WHfO5 in Pm, monoclinic, +2% biaxial strain in the (001) plane; DFT-PBE; ΔE vs. the undeformed cell: 9.721 meV per atom; avg. in-plane stress (+ = tension): 5.449 GPa
ordered Mg0.5Zn0.5O in P3m1, trigonal, +0.5% biaxial strain in the (0001) plane; rigid-ion Morse (force field); ΔE vs. the undeformed cell: 0.278 meV per atom; avg. in-plane stress (+ = tension): 0.723 GPa
SnPt2S3Se3 in P3m1, +1.5% uniaxial strain along [11-20], other dimensions held; PET-OMat-S+D3(BJ) (machine-learned potential) (remark: doubtful: it relaxed to a cell whose proportions differ from the given one's by over 8%); ΔE vs. the undeformed cell: 2.255 meV per atom; uniaxial stress (tension positive): 2.365 GPa
Cd4SSe2Te in P3m1, -1% biaxial strain in the (0001) plane; PET-OMAD-S (machine-learned potential); ΔE vs. the undeformed cell: 1.362 meV per atom; avg. in-plane stress (+ = tension): -0.769 GPa